| crystal | symmetry | case | functional | remark | electronic DOS in a window of about ±0.2 eV centered on the Fermi energy [states/eV per atom] |
|---|---|---|---|---|---|
| W3Ge2Si4 | C2/m | - | GGA-PBE | doubtful | 0.132 |
| Cr | Im-3m | (111) surface, 9.9 Å film | GGA-PBE | doubtful | 0.829 |